Simulation summary

compound, symmetry, system, functional, remark, result
Mo2IrRh, P4/mmm, +0.8% biaxial strain in the (001) plane, r2SCAN-L, -, "density of states within about 0.2 eV of the Fermi level 0.545 states/eV per atom; mean Fermi velocity 6.660 10⁵ m/s; energy relative to the unstrained cell 2.531 meV/atom; mean in-plane stress, positive in tension 3.871 GPa"
Y2PdAl6, P-3m1, -, OFR2, -, density of states within about 0.2 eV of the Fermi level 0.463 states/eV per atom
WMo2Re, P4/mmm, -, HSE06 hybrid DFT, doubtful, density of states within about 0.2 eV of the Fermi level 0.592 states/eV per atom; mean Fermi velocity 6.026 10⁵ m/s
In2Al2N3As, Pm, ε_biax = -3% in the (001) plane, HSE06 hybrid DFT, -, "density of states within about 0.2 eV of the Fermi level 0.081 states/eV per atom; energy relative to the unstrained cell 19.27 meV/atom; mean in-plane stress, positive in tension -7.098 GPa"
AgCu2Cl4, I-4, -, DFT (PBEsol), -, density of states within about 0.2 eV of the Fermi level 1.035 states/eV per atom; shear modulus (Hill average) 6.86 GPa; Young's modulus (Hill average) 18.20 GPa; elastic constant C11 21.97 GPa; elastic constant C12 15.25 GPa; elastic constant C13 15.26 GPa
Er2CuAu, Fm-3m, -, DFT (PBEsol), -, density of states within about 0.2 eV of the Fermi level 3.406 states/eV per atom; mean Fermi velocity 0.994 10⁵ m/s; spin polarisation near the Fermi level -82.72 %; largest spin moment on one atom 2.513 μB
ZnPd2Cu, Fm-3m, on the lattice of MgPd2Cu, r2SCAN meta-GGA, -, density of states within about 0.2 eV of the Fermi level 0.172 states/eV per atom; mean Fermi velocity 9.765 10⁵ m/s
HfTa3C2N2, P3m1, -, DFT (PBEsol), "doubtful: the average over energy may be far from the value at the Fermi level itself, and can even change the other way", density of states within about 0.2 eV of the Fermi level 0.456 states/eV per atom
La2GaAl, R3m, -, optB86b-vdW+U, -, density of states within about 0.2 eV of the Fermi level 0.702 states/eV per atom; mean Fermi velocity 3.481 10⁵ m/s
Ti2AuB2, Cmmm, -, HISS, -, density of states within about 0.2 eV of the Fermi level 0.241 states/eV per atom
Pd5Sn, C2/m, ε_biax = -3% in the (010) plane, r2SCAN meta-GGA, -, "density of states within about 0.2 eV of the Fermi level 0.528 states/eV per atom; energy relative to the unstrained cell 17.24 meV/atom; mean in-plane stress, positive in tension -6.576 GPa"
NiPdZn2As2, P-4m2, +0.75% uniaxial strain along [100], DFT (PBEsol), -, "density of states within about 0.2 eV of the Fermi level 0.341 states/eV per atom; energy relative to the unstrained cell 0.050 meV/atom; uniaxial stress, positive in tension 0.305 GPa"
Cs3AgTe, P63/m, -, r2SCAN+rVV10, doubtful, density of states within about 0.2 eV of the Fermi level 0.335 states/eV per atom
MgZrIrCo, F-43m, -, HSE06 hybrid DFT, -, density of states within about 0.2 eV of the Fermi level 0.091 states/eV per atom; shear modulus (Hill average) 103.2 GPa; Young's modulus (Hill average) 257.8 GPa; elastic constant C11 288.4 GPa; elastic constant C12 112.9 GPa; elastic constant C44 115.0 GPa
Rh2Cu3, I4/mmm, under 4 GPa, DFT (PBEsol), -, density of states within about 0.2 eV of the Fermi level 1.275 states/eV per atom; spin polarisation near the Fermi level -10.60 %; largest spin moment on one atom 0.269 μB
Cu3Sn4, C2/m, shear strain of +1.12% between the [100] and [010] directions, DFT-LDA, -, density of states within about 0.2 eV of the Fermi level 0.334 states/eV per atom; energy relative to the unstrained cell 0.289 meV/atom; shear stress 0.432 GPa
InPbSb, P63mc, -, OFR2, doubtful, density of states within about 0.2 eV of the Fermi level 0.351 states/eV per atom
Sr2NbO4, I4/mmm, under 5 GPa, r2SCAN meta-GGA, -, density of states within about 0.2 eV of the Fermi level 0.396 states/eV per atom
A15 V3Ir, Pm-3n, shear strain of +2.25% between the [001] and [110] directions, MS0, -, density of states within about 0.2 eV of the Fermi level 0.448 states/eV per atom; energy relative to the unstrained cell 1.980 meV/atom; shear stress 2.170 GPa
Sn2TiTe6, C2/m, -, HSE06 hybrid DFT, -, density of states within about 0.2 eV of the Fermi level 0.514 states/eV per atom
Ca2Pd2Cd, Immm, -, WC, -, density of states within about 0.2 eV of the Fermi level 0.409 states/eV per atom
ZrNb2Al2, P4/mbm, -, r2SCAN+SOC, -, density of states within about 0.2 eV of the Fermi level 0.611 states/eV per atom
BaVNiAs2, I-4m2, on the lattice of BaVNiP2, TM, -, density of states within about 0.2 eV of the Fermi level 0.488 states/eV per atom; spin polarisation near the Fermi level 61.61 %; largest spin moment on one atom 1.155 μB
BaAu, P63/mmc, cell parameters taken from BaIr, HSE06 hybrid DFT, -, density of states within about 0.2 eV of the Fermi level 0.626 states/eV per atom; mean Fermi velocity 4.580 10⁵ m/s
MgIr2Ga, P4/mmm, ε_biax = +0.75% in the (100) plane, AM05, -, density of states within about 0.2 eV of the Fermi level 0.312 states/eV per atom; mean Fermi velocity 7.919 10⁵ m/s
Pb5Si3, Cm, -, r2SCAN+SOC, -, density of states within about 0.2 eV of the Fermi level 0.130 states/eV per atom
VSeTe, C2/m, -, BEEF-vdW, -, density of states within about 0.2 eV of the Fermi level 0.523 states/eV per atom; spin polarisation near the Fermi level 9.95 %; largest spin moment on one atom 1.268 μB
ErMnCo4, F-43m, -, r2SCAN meta-GGA, -, density of states within about 0.2 eV of the Fermi level 0.972 states/eV per atom; spin polarisation near the Fermi level -72.55 %; largest spin moment on one atom 3.928 μB
Mn2Cd2SSe3, R3m, -, r2SCAN meta-GGA, not the ground state, density of states within about 0.2 eV of the Fermi level 0.067 states/eV per atom; spin polarisation near the Fermi level 97.89 %; largest spin moment on one atom 4.593 μB
AgSb2Sn, P4mm, -, DFT-LDA, -, density of states within about 0.2 eV of the Fermi level 0.556 states/eV per atom; mean Fermi velocity 8.402 10⁵ m/s
Pd2Tl3, P-3m1, -, DFT-LDA, -, density of states within about 0.2 eV of the Fermi level 0.278 states/eV per atom
MgTiPdIn, P4mm, -, HSEsol, -, density of states within about 0.2 eV of the Fermi level 0.413 states/eV per atom